baddeleyite-type hafnium oxide, point defect N(O), 3-fold Hf-coordinated O site, mean distance 2.08 Å, total magnetic moment 1 μB for q = +2 and 0 μB for q = +1, metastable configuration for q = +2
functional: DD-r²SCAN
remark: one charge is never the lowest (negative U); such values missed their lab check
classical (Franck-Condon) emission energy for radiative electron capture at charge +2: 3.10 eV
optical ionization energy (vertical) for electron detrapping from charge +1: 5.91 eV

β-silicon nitride, point defect Si(N), N site surrounded by 3 Si atoms averaging 1.73 Å away, m_tot(q = +1) = 0 μB, m_tot(q = 0) = 1 μB
functional: DD-r²SCAN
remark: one charge is never the lowest (negative U); such values missed their lab check
classical (Franck-Condon) emission energy for radiative electron capture at charge +1: 1.32 eV
optical ionization energy (vertical) for electron detrapping from charge 0: 4.16 eV
vertical emission energy for radiative capture of a hole by the defect in charge state 0: 2.79 eV
E_abs for hole photoemission to the valence band from q = +1 (vertical): 5.63 eV

quartz (silica) (P3₂21, #154), point defect Te(O), spin magnetic moments of 1 and 0 μB in charge states +1 and 0, respectively
functional: HSE06
remark: such energies were too low in their lab check
classical (Franck-Condon) emission energy for radiative electron capture at charge +1: 4.01 eV
optical ionization energy (vertical) for electron detrapping from charge 0: 5.88 eV
vertical emission energy for radiative capture of a hole by the defect in charge state 0: 1.94 eV
E_abs for hole photoemission to the valence band from q = +1 (vertical): 3.81 eV

germanium, point defect Cᵢ, spin magnetic moments of 1 and 0 μB in charge states +1 and 0, respectively
functional: r2SCAN
remark: the spin is unsure; such energies were too low in their lab check
classical (Franck-Condon) emission energy for radiative electron capture at charge +1: 0.18 eV
E_abs for hole photoemission to the valence band from q = +1 (vertical): 0.27 eV

wurtzite GaN (P63mc), Sr on Ga's site, net spin 1 μB at charge 0 and 0 μB at charge -1
functional: HSE06
remark: such energies were too low in their lab check
classical (Franck-Condon) emission energy for radiative electron capture at charge 0: 1.80 eV
optical ionization energy (vertical) for electron detrapping from charge -1: 3.00 eV
vertical emission energy for radiative capture of a hole by the defect in charge state -1: 0.21 eV
E_abs for hole photoemission to the valence band from q = 0 (vertical): 1.42 eV

4H-silicon carbide, point defect Oᵢ, net magnetization 1 μB (q = +1), 0 μB (q = 0), metastable geometry for q = 0
functional: HSE06
remark: such energies were too low in their lab check
classical (Franck-Condon) emission energy for radiative electron capture at charge +1: 1.17 eV
E_abs for hole photoemission to the valence band from q = +1 (vertical): 1.97 eV

silicon, point defect Pd(Si), spin magnetic moments of 1 and 0 μB in charge states +1 and 0, respectively
functional: HISS
remark: the spin is unsure; a lower electronic state was found; such values missed their lab check
classical (Franck-Condon) emission energy for radiative electron capture at charge +1: 0.73 eV
optical ionization energy (vertical) for electron detrapping from charge 0: 1.15 eV
vertical emission energy for radiative capture of a hole by the defect in charge state 0: 0.27 eV
E_abs for hole photoemission to the valence band from q = +1 (vertical): 0.69 eV

monoclinic zirconia, point defect V(O), 3-fold Zr-coordinated O site, mean distance 2.09 Å, total magnetic moment 1 μB for q = +1 and 0 μB for q = 0, metastable configuration for q = 0
functional: DD-r²SCAN
remark: such values missed their lab check
classical (Franck-Condon) emission energy for radiative electron capture at charge +1: 0.57 eV
optical ionization energy (vertical) for electron detrapping from charge 0: 2.40 eV

hexagonal La2O3 (P-3m1), vacancy of O, on the O site with 6 La neighbours at a mean 2.73 Å, net spin 0 μB at charge 0 and 1 μB at charge -1
functional: DD-r²SCAN
remark: one charge is never the lowest (negative U); the host also self-traps holes; such values missed their lab check
vertical emission energy for radiative capture of a hole by the defect in charge state -1: 4.54 eV

corundum (alumina), point defect Se(O), spin magnetic moments of 0 and 1 μB in charge states +4 and +3, respectively
functional: HISS
remark: it has rearranged away from the named sites; one charge is never the lowest (negative U); an unsure charge correction; such values missed their lab check
classical (Franck-Condon) emission energy for radiative electron capture at charge +4: 3.34 eV
optical ionization energy (vertical) for electron detrapping from charge +3: 7.81 eV
vertical emission energy for radiative capture of a hole by the defect in charge state +3: 1.64 eV
E_abs for hole photoemission to the valence band from q = +4 (vertical): 6.10 eV

diamond (carbon), point defect Al(C), spin magnetic moments of 1 and 0 μB in charge states 0 and -1, respectively
functional: DD-r²SCAN
remark: such values missed their lab check
classical (Franck-Condon) emission energy for radiative electron capture at charge 0: 4.31 eV
optical ionization energy (vertical) for electron detrapping from charge -1: 4.79 eV
vertical emission energy for radiative capture of a hole by the defect in charge state -1: 0.80 eV
E_abs for hole photoemission to the valence band from q = 0 (vertical): 1.27 eV